DFT results

## monoclinic Pt8Ag3PdGe4 [Cm, #8]
r2SCAN meta-GGA results
D_calc: 14.91 g/cc
mean nearest-neighbor separation: 2.498 angstrom
unit-cell edge length a: 8.113 angstrom
lattice parameter b: 8.024 angstrom
c-axis lattice parameter: 7.808 angstrom
lattice angle β of the conventional cell: 91.13 deg

## AgCuTeO [P4/nmm]
SG4 results
remark: doubtful
average DOS within approximately ±0.2 eV of the Fermi level: 0.587 states/eV per atom

## hexagonal NbSe2 [P63/mmc, #194], Ti_{Nb} defect (site 2 of 2), with 8.33% titanium
rVV10 results
average DOS within approximately ±0.4 eV of the Fermi level: 0.601 states/eV per atom
spin polarization P close to the Fermi level: 2.21 %
total spin moment m_s of the cell: 2.256 μB
largest atomic spin magnetic moment: 0.512 μB

## hexagonal EuCdPb [P63mc, #186], (11-20) surface, 7.5 Å thin film
HSE06 hybrid DFT results
net spin moment: 2.35 μ_B/atom

## tetragonal V5Sb4 [I4/m, #87], (110) surface, 6.9 Å thin film
DFT-LDA results
average DOS within approximately ±0.2 eV of the Fermi level: 0.684 states/eV per atom

## tetragonal MnCo8 [I4/mmm, #139], (001) surface, 6.9 Å thin film
r2SCAN meta-GGA results
average DOS within approximately ±0.2 eV of the Fermi level: 0.674 states/eV per atom
largest atomic spin magnetic moment: 4.009 μB

## tetragonal Rh2AgSe4 [I41/amd, #141], Cl_{Se} defect, substitution level 1/16
PET-OMat-S (machine-learned potential) results
substitution energy: -0.51 eV

## Pd2NiTe6 [P-31m]
r2SCAN+rVV10 results
V/N: 24.0 Å^3/atom

## monoclinic GaAlB2P4 [Pm, #6], Al_{Ga}^× defect, 64-atom supercell, referenced to the pure elements
DFT (PBEsol) results
remark: doubtful: the cell isn't fully relaxed
E_f: -0.18 eV

## orthorhombic Sc4Sb3Te [Cmmm, #65]
r2SCAN+SOC results
average DOS within approximately ±0.4 eV of the Fermi level: 0.345 states/eV per atom

## Ta2NbWS8 [P3m1], V substituting for Ta (site 2 of 2), 1 in 6
rVV10 results
unit-cell edge length a: 3.319 angstrom
c-axis lattice parameter: 24.67 angstrom
average of the 6 shortest interatomic distances from the doping site: 2.436 angstrom
atomic volume change ΔΩ/Ω_0: -0.569 %

## YNi2B2C [I4/mmm], (100) surface, 5.3 Å film
r2SCAN meta-GGA results
mean nearest-neighbor separation: 1.824 angstrom
vertical distance between the film's topmost and bottommost nuclei: 3.733 angstrom
closest atom–atom distance: 1.447 angstrom

## tetragonal Pd8Cu [I4/mmm, #139], (110) surface, 17.3 Å thin film
r2SCAN+SOC results
average DOS within approximately ±0.2 eV of the Fermi level: 1.498 states/eV per atom

## SnTeS4 [Pmn21], sheet, 1 layer
r2SCAN+D3(BJ) results
electron affinity: 5.09 eV

## cubic MgScNiCu [F-43m, #216], Zr_{Sc} defect, substitution level 1/8
MACE-MPA-0 (machine-learned potential) results
substitution energy: 0.11 eV

## tetragonal KNaMg2P2 [P4mm, #99], Na_{Mg}^× defect, periodic cell with 24 atoms
DFT-LDA results
remark: doubtful: the moment doesn't fit the electron count, so bands are partly filled on this k-mesh
total spin moment m_s of the cell: 0.839 μB
largest atomic spin magnetic moment: 0.079 μB

## trigonal In3Ga5Se8 [P3m1, #156], Pb_{Ga} defect (site 4 of 5), substitution level 1/15
r2SCAN+rVV10 results
remark: doubtful
total spin moment m_s of the cell: 0.333 μB
largest atomic spin magnetic moment: 0.046 μB

## monoclinic Mg2Zr3O8 [C2/m, #12], vanadium-for-zirconium substitution (site 2 of 2), substitution level 1/6
HSE06 hybrid DFT results
computed ε(lowest unoccupied) − ε(highest occupied): 2.943 eV
total spin moment m_s of the cell: 1 μB
largest atomic spin magnetic moment: 0.963 μB

## hexagonal Mg2Ni3In [P63/mmc, #194], Mg_{In}^× defect, periodic cell with 36 atoms
r2SCAN meta-GGA results
average DOS within approximately ±0.4 eV of the Fermi level: 0.659 states/eV per atom

## cubic Fe [Fm-3m, #225]
rMS-RPBEl results
average DOS within approximately ±0.2 eV of the Fermi level: 1.028 states/eV per atom
Fermi velocity averaged over the Fermi surface: 3.501 10⁵ m/s
spin polarization P close to the Fermi level: -71.14 %

## cubic MgZr3O [Pm-3m, #221], N_{O} defect, substitution level 1/8
AM05 results
remark: doubtful: it includes the strain energy of another functional's geometry
substitution energy: 0.99 eV

## trigonal Mo2CrS2Se4 [P3m1, #156]
r2SCAN+rVV10 results
unit-cell edge length a: 6.569 angstrom
c-axis lattice parameter: 19.56 angstrom

## monoclinic Zr3Pd4Ge2Si2 [C2/m, #12], Sb_{Si} defect, substitution level 1/6
r2SCAN meta-GGA results
average DOS within approximately ±0.4 eV of the Fermi level: 0.349 states/eV per atom

## tetragonal Zr2ZnIn [I4/mmm, #139], (100) surface, 8.7 Å thin film
BEEF-vdW results
work function φ: 3.96 eV

## orthorhombic TiCoNiCu [Pmmm, #47], Au_{Ni} defect, substitution level 1/8
DFT (PBEsol) results
average DOS within approximately ±0.4 eV of the Fermi level: 0.628 states/eV per atom

## MgCu6Zn6 [P6/mmm], (10-11) surface, 3.8 Å film
DFT (PBEsol) results
work function φ: 4.24 eV

## monoclinic Nb6Si5 [C2/c, #15], Ta_{Nb} defect (8-fold site), substitution level 1/24
OFR2 results
average DOS within approximately ±0.4 eV of the Fermi level: 0.529 states/eV per atom

## cubic Rh7Ga [Fm-3m, #225], Al_{Ga} defect, substitution level 1/4
r2SCAN meta-GGA results
unit-cell edge length a: 7.595 angstrom
average of the 12 shortest interatomic distances from the doping site: 2.679 angstrom
atomic volume change ΔΩ/Ω_0: -0.098 %

## tetragonal TaMoC2 [P4/mmm, #123]
DFT-LDA results
remark: doubtful
ΔE_mix vs. Fm-3m TaC and Fm-3m MoC: 2.341 meV atom⁻¹

## monoclinic Ag2CdGeSe3Te [Cm, #8], (010) surface, 8.4 Å thin film
HSE06 hybrid DFT results
mean nearest-neighbor separation: 2.485 angstrom
vertical distance between the film's topmost and bottommost nuclei: 8.310 angstrom
closest atom–atom distance: 2.296 angstrom

## monoclinic BaTiS4 [C2/c, #15], (001) surface, 5.6 Å thin film
r2SCAN+D3(BJ) results
γ_surf: 0.33 J/m2

## monoclinic Ba2Zr6O13 [C2/m, #12], V_{Zr}^× defect (site 2 of 3), 42-atom supercell, referenced to the pure elements
HSE06 hybrid DFT results
remark: doubtful: it includes the strain energy of another functional's geometry
E_f: -0.32 eV